amorphous InGaZnO4 with a low mass density of 5.53 g cm⁻³, O atom (neighbours Ga at 1.82 Å (which has 4 O), Ga at 1.89 Å (3 O), In at 2.06 Å (5 O); 3.01 Å from the defect) at an O vacancy (charge 0; the missing O was bonded to 2 In, 1 Ga and 1 Zn; nearest metals Ga at 1.4 Å, Zn at 1.6 Å, In at 2.5 Å, In at 2.9 Å and Ga at 3.1 Å) | r2SCAN with half a core hole (remark: such values missed their lab check; a learned potential made the glass) | shift of the onset of the O K-edge absorption (relative to the same atom without the defect) -0.75 eV | shift of the centroid of the O K-edge absorption (relative to the same atom without the defect) -0.11 eV